Calculated properties

Ti6Zn2C (P4/mmm) was studied in PET-MAD-S 1.6 (machine-learned potential), where its shear modulus (Hill average) equals 55.05 GPa, its Young's modulus (Hill average) equals 143.6 GPa, its elastic constant C11 equals 220.4 GPa, its elastic constant C12 equals 83.58 GPa, its elastic constant C13 equals 90.69 GPa and its elastic constant C33 equals 148.8 GPa.
Ba₂PtO₄ (Pbam) was studied in vdW-DF-cx, where its shear modulus (Hill average) equals 36.31 GPa, its Young's modulus (Hill average) equals 96.92 GPa, its Poisson's ratio (Hill average) equals 0.335, its longitudinal speed of sound in a polycrystal equals 4.290 km/s and its transverse speed of sound in a polycrystal equals 2.138 km/s.
SnSiO₄ (Cmmm) was studied in PET-OMAD-S (machine-learned potential), where its shear modulus (Hill average) equals 127.1 GPa, its Young's modulus (Hill average) equals 323.7 GPa, its Poisson's ratio (Hill average) equals 0.274, its longitudinal speed of sound in a polycrystal equals 8.331 km/s, its transverse speed of sound in a polycrystal equals 4.651 km/s and its elastic Debye temperature equals 717.2 K.
Within MACE-MPA-0 (machine-learned potential), Nb6RhNi (Pm-3) is found to have a shear modulus (Hill average) of 79.39 GPa, a Young's modulus (Hill average) of 209.9 GPa, an elastic constant C11 of 337.6 GPa, an elastic constant C12 of 125.7 GPa, an elastic constant C44 of 65.36 GPa and a Poisson's ratio (Hill average) of 0.322.
Cd6TeSe5 (Cm) was studied in PET-OMat-S (machine-learned potential), where its shear modulus (Hill average) equals 15.10 GPa, its Young's modulus (Hill average) equals 40.46 GPa, its highest zone-centre vibration of the computed cell equals 180.0 cm⁻¹, its energy of mixing from CdSe and CdTe in the R3m structure equals 7.865 meV/atom, its Poisson's ratio (Hill average) equals 0.340 and its longitudinal speed of sound in a polycrystal equals 3.409 km/s.
CaPd₂Sn (P4/mmm) was studied in PET-OMat-S (machine-learned potential), where its shear modulus (Hill average) equals 25.09 GPa, its Young's modulus (Hill average) equals 68.25 GPa, its elastic constant C11 equals 127.3 GPa, its elastic constant C12 equals 64.74 GPa, its elastic constant C13 equals 55.81 GPa and its elastic constant C33 equals 125.8 GPa.
Within PET-OMat-S+D3(BJ) (machine-learned potential), BaIn2P2 (R-3m) is found to have a shear modulus (Hill average) of 31.31 GPa, a Young's modulus (Hill average) of 78.22 GPa, an elastic constant C11 of 98.27 GPa, an elastic constant C12 of 23.41 GPa, an elastic constant C13 of 31.57 GPa and an elastic constant C33 of 97.88 GPa.
Zr₄TiCu (P4/mmm) was studied in PET-OMat-S (machine-learned potential), where its shear modulus (Hill average) equals 36.13 GPa, its Young's modulus (Hill average) equals 96.12 GPa, its elastic constant C11 equals 137.4 GPa, its elastic constant C12 equals 61.25 GPa, its elastic constant C13 equals 81.35 GPa and its elastic constant C33 equals 127.8 GPa.
Within DFT (PBEsol), ZrSn₃S₆Se₂ (C2/m) is found to have a shear modulus (Hill average) of 22.93 GPa, a Young's modulus (Hill average) of 57.15 GPa, a Poisson's ratio (Hill average) of 0.246, a longitudinal speed of sound in a polycrystal of 3.839 km/s and a transverse speed of sound in a polycrystal of 2.228 km/s.
SrCa2AuN (P4/mmm) was studied in PET-OMAD-S (machine-learned potential), where its shear modulus (Hill average) equals 28.55 GPa, its Young's modulus (Hill average) equals 72.32 GPa, its elastic constant C11 equals 107.5 GPa, its elastic constant C12 equals 30.37 GPa, its elastic constant C13 equals 23.91 GPa and its elastic constant C33 equals 94.82 GPa.
Within PET-MAD-S 1.6 (machine-learned potential), K₂InCl₅ (C2) is found to have a shear modulus (Hill average) of 3.41 GPa, a Young's modulus (Hill average) of 9.19 GPa, a Poisson's ratio (Hill average) of 0.346, a longitudinal speed of sound in a polycrystal of 2.554 km/s, a transverse speed of sound in a polycrystal of 1.239 km/s and an elastic Debye temperature of 127.3 K.
Within PET-OMat-S (machine-learned potential), TaNbSiC₃ (P3m1) is found to have a shear modulus (Hill average) of 58.98 GPa, a Young's modulus (Hill average) of 160.1 GPa, an elastic constant C11 of 291.0 GPa, an elastic constant C12 of 115.2 GPa, an elastic constant C13 of 129.2 GPa and an elastic constant C33 of 365.6 GPa.
Ru₄Ni₂AlGa₅ (I4mm) was studied in PET-OMat-S (machine-learned potential), where its shear modulus (Hill average) equals 77.44 GPa, its Young's modulus (Hill average) equals 202.4 GPa, its highest zone-centre vibration of the computed cell equals 305.7 cm⁻¹, its energy of mixing from Ru2NiAl3 and Ru2NiGa3 in the P4/mmm structure equals 2.316 meV/atom, its Poisson's ratio (Hill average) equals 0.307 and its longitudinal speed of sound in a polycrystal equals 5.476 km/s.
CsHgInI₆ (P312) was studied in DFT (LDA), where its shear modulus (Hill average) equals 3.47 GPa, its Young's modulus (Hill average) equals 9.58 GPa, its elastic constant C11 equals 22.72 GPa, its elastic constant C12 equals 13.01 GPa and its elastic constant C13 equals 11.48 GPa.
Hf₄AlC₂As (P6̄m2) was studied in MACE-MPA-0 (machine-learned potential), where its shear modulus (Hill average) equals 91.15 GPa, its Young's modulus (Hill average) equals 226.7 GPa, its elastic constant C11 equals 259.0 GPa, its elastic constant C12 equals 90.69 GPa, its elastic constant C13 equals 95.67 GPa and its elastic constant C33 equals 242.7 GPa.
Within DFT (r2SCAN), GaAl2P2As (Imm2) is found to have a shear modulus (Hill average) of 50.88 GPa, a Young's modulus (Hill average) of 127.2 GPa, a Poisson's ratio (Hill average) of 0.250, a Vickers hardness (empirical estimate) of 7.683 GPa and a longitudinal speed of sound in a polycrystal of 6.702 km/s.
Within MACE-MPA-0 (machine-learned potential), SnHfSiGeO₇ (P1) is found to have a shear modulus (Hill average) of 53.91 GPa, a Young's modulus (Hill average) of 138.0 GPa, a highest zone-centre vibration of the computed cell of 897.1 cm⁻¹, a Poisson's ratio (Hill average) of 0.280, a longitudinal speed of sound in a polycrystal of 5.578 km/s and a transverse speed of sound in a polycrystal of 3.084 km/s.
Within MACE-MPA-0 (machine-learned potential), Ga₂Al₅As₄Sb₃ (R3m) is found to have a shear modulus (Hill average) of 27.83 GPa, a Young's modulus (Hill average) of 72.48 GPa, an elastic constant C11 of 103.6 GPa, an elastic constant C12 of 40.63 GPa, an elastic constant C13 of 35.96 GPa and an elastic constant C33 of 118.0 GPa.
Within DFT (PBEsol), BaSrCl₄ (P4/nmm) ((2,2) superlattice) is found to have a shear modulus (Hill average) of 13.55 GPa, a Young's modulus (Hill average) of 36.09 GPa, a Poisson's ratio (Hill average) of 0.332, a longitudinal speed of sound in a polycrystal of 3.955 km/s, a transverse speed of sound in a polycrystal of 1.984 km/s and an elastic Debye temperature of 214.4 K.
Within MACE-MPA-0 (machine-learned potential), In₆N₂P₃As (P3m1) is found to have a shear modulus (Hill average) of 25.80 GPa, a Young's modulus (Hill average) of 68.79 GPa, an elastic constant C11 of 106.2 GPa, an elastic constant C12 of 55.68 GPa, an elastic constant C13 of 42.95 GPa and an elastic constant C33 of 122.7 GPa.
Zr2TiCu (P4/mmm) was studied in PET-OMat-S (machine-learned potential), where its shear modulus (Hill average) equals 44.14 GPa, its Young's modulus (Hill average) equals 115.7 GPa, its elastic constant C11 equals 161.0 GPa, its elastic constant C12 equals 61.33 GPa, its elastic constant C13 equals 84.31 GPa and its elastic constant C33 equals 134.7 GPa.
PtCoNi₂Si₂ (P4mm) was studied in PET-OMat-S (machine-learned potential), where its shear modulus (Hill average) equals 69.45 GPa, its Young's modulus (Hill average) equals 186.8 GPa, its elastic constant C11 equals 250.8 GPa, its elastic constant C12 equals 177.2 GPa, its elastic constant C13 equals 148.7 GPa and its elastic constant C33 equals 371.8 GPa.
AuAlS2 (R-3m) was studied in PET-OMAD-S (machine-learned potential), where its shear modulus (Hill average) equals 25.98 GPa, its Young's modulus (Hill average) equals 70.70 GPa, its elastic constant C11 equals 107.2 GPa, its elastic constant C12 equals 40.92 GPa, its elastic constant C13 equals 56.62 GPa and its elastic constant C33 equals 341.5 GPa.
CaGeF₆ (Fm3̄m) was studied in SevenNet-l3i5+D3(BJ) (machine-learned potential), where its shear modulus (Hill average) equals 25.50 GPa, its Young's modulus (Hill average) equals 67.39 GPa, its elastic constant C11 equals 162.3 GPa, its elastic constant C12 equals 13.13 GPa, its elastic constant C44 equals 9.94 GPa and its Poisson's ratio (Hill average) equals 0.321.